La2ZnIn [P4/mmm], (110) surface, 10.6 Å film | PBEsol (remark: doubtful: the cells may differ in a second way, such as a distortion that only some of them made, so their differences needn't come from the stated change) | surface energy γ 0.85 J/m²
Ru2PtNiAl4 [P4/mmm], (110) surface, 10.6 Å film | r²SCAN | surface energy γ 2.02 J/m²